compound, space group, functional, result
titanium rhodium silicide Ti4Rh7Si6, No. 229, r²SCAN, mean Bader charge (Ti) 1.55 e; mean Bader charge (Rh) -1.12 e; mean Bader charge (Si) 0.27 e
cadmium iron plutonium oxide Cd2FePuO6, No. 148, r2SCAN+U, mean Bader charge (Cd) 1.30 e; mean Bader charge (Fe) 1.98 e; mean Bader charge (Pu) 2.59 e; mean Bader charge (O) -1.20 e
TiNiSi-type TbPdAl, -, r²SCAN, mean Bader charge (Tb) 1.49 e; mean Bader charge (Pd) -2.41 e; mean Bader charge (Al) 0.92 e
Ba2ZnIn3 intermetallic, No. 8, r²SCAN, mean Bader charge (Ba) 1.17 e; mean Bader charge (Zn) -0.45 e; mean Bader charge (In) -0.63 e
Hf3Zr2In3 intermetallic, No. 47, r²SCAN, mean Bader charge (Hf) 0.49 e; mean Bader charge (Zr) 0.74 e; mean Bader charge (In) -0.98 e
NiPdF6, Fm-3m, r2SCAN+U, mean Bader charge (Ni) 1.63 e; mean Bader charge (Pd) 1.98 e; mean Bader charge (F) -0.60 e
SrAg2In6 intermetallic, No. 123, r²SCAN, mean Bader charge (Sr) 1.43 e; mean Bader charge (Ag) -0.69 e; mean Bader charge (In) -0.01 e
Y4Pd12Al, Im-3m, r²SCAN, mean Bader charge (Y) 1.78 e; mean Bader charge (Pd) -0.75 e; mean Bader charge (Al) 1.93 e
SnSbTe4, No. 12, r2SCAN+rVV10, mean Bader charge (Sn) 0.72 e; mean Bader charge (Sb) 0.51 e; mean Bader charge (Te) -0.31 e
CoV3Sb2(PO4)6, No. 1, r2SCAN+U, mean Bader charge (Co) 1.49 e; mean Bader charge (V) 2.17 e; mean Bader charge (Sb) 2.10 e; mean Bader charge (P) 3.89 e; mean Bader charge (O) -1.48 e
Sr2MgGa4Al3 intermetallic, No. 115, r²SCAN, mean Bader charge (Sr) 1.35 e; mean Bader charge (Mg) 1.47 e; mean Bader charge (Ga) -1.64 e; mean Bader charge (Al) 0.80 e
Ti3NbMn2 intermetallic, No. 123, r²SCAN, mean Bader charge (Ti) 1.05 e; mean Bader charge (Nb) -0.60 e; mean Bader charge (Mn) -1.28 e
Ba2NiRuGa6 intermetallic, No. 166, r²SCAN, mean Bader charge (Ba) 1.16 e; mean Bader charge (Ni) -0.65 e; mean Bader charge (Ru) -0.93 e; mean Bader charge (Ga) -0.12 e
sodium gallium aluminum oxide Na2GaAlO4, No. 82, r²SCAN, mean Bader charge (Na) 0.87 e; mean Bader charge (Ga) 1.91 e; mean Bader charge (Al) 2.55 e; mean Bader charge (O) -1.55 e
potassium uranium zirconium selenide K2U2ZrSe6, No. 12, r2SCAN+rVV10, mean Bader charge (K) 0.81 e; mean Bader charge (U) 1.85 e; mean Bader charge (Zr) 1.96 e; mean Bader charge (Se) -1.22 e
RbSbO(OH)4, No. 2, r²SCAN, mean Bader charge (Rb) 0.90 e; mean Bader charge (Sb) 3.07 e; mean Bader charge (O) -1.29 e; mean Bader charge (H) 0.62 e
CrIr2Pt intermetallic, No. 123, r²SCAN, mean Bader charge (Cr) 1.16 e; mean Bader charge (Ir) -0.33 e; mean Bader charge (Pt) -0.50 e
FePdAgAu intermetallic, No. 99, r²SCAN, mean Bader charge (Fe) 0.71 e; mean Bader charge (Pd) -0.40 e; mean Bader charge (Ag) 0.12 e; mean Bader charge (Au) -0.43 e
strontium iridium niobium oxide Sr2IrNbO6, No. 225, r²SCAN, mean Bader charge (Sr) 1.65 e; mean Bader charge (Ir) 1.57 e; mean Bader charge (Nb) 2.76 e; mean Bader charge (O) -1.27 e
Y2Ag2Al3 intermetallic, No. 12, r²SCAN, mean Bader charge (Y) 1.59 e; mean Bader charge (Ag) -1.76 e; mean Bader charge (Al) 0.12 e
Y3Ru3Ga8 intermetallic, No. 71, r²SCAN, mean Bader charge (Y) 1.66 e; mean Bader charge (Ru) -0.92 e; mean Bader charge (Ga) -0.28 e
SrSbF5, No. 57, r²SCAN, mean Bader charge (Sr) 1.76 e; mean Bader charge (Sb) 2.23 e; mean Bader charge (F) -0.80 e
Sc2AgAu intermetallic, No. 225, r²SCAN, mean Bader charge (Sc) 1.61 e; mean Bader charge (Ag) -1.23 e; mean Bader charge (Au) -1.99 e
manganese chromium tin chloride MnCrSnCl6, No. 9, r2SCAN+U+rVV10, mean Bader charge (Mn) 1.46 e; mean Bader charge (Cr) 1.40 e; mean Bader charge (Sn) 1.38 e; mean Bader charge (Cl) -0.71 e